{"formula": "Sr3HoRhO6", "sg": "R-3c", "xc": "r2SCAN meta-GGA", "density [g/cm³]": 6.69, "energy above competing phases [meV/atom]": -62}
{"formula": "MgAu2Ga", "sg": "P63/mmc", "xc": "r2SCAN meta-GGA", "shear modulus [GPa]": 41, "Young's modulus [GPa]": 108}
{"formula": "Ba6Sb3O2", "sg": "I4/mmm", "xc": "r²SCAN+rVV10", "formation energy [eV per atom]": -1.8}
{"formula": "chalcopyrite silver gallium sulfide", "xc": "HSE06+D3", "theoretical band gap [eV]": 2.4, "experimental value": "band gap 2.75 eV (chalcopyrite)"}